Calculated properties

## intermetallic MnRuNi₂Al₄ (P4/mmm)
HSE06 results
remark: doubtful: it includes the strain energy of another functional's geometry
ΔE<sub>f</sub>: -0.60 eV per atom

## NbRhPtPd (P4mm), in the CrRhPtPd lattice
r2SCAN+rVV10 results
computed bandgap: 0.00 eV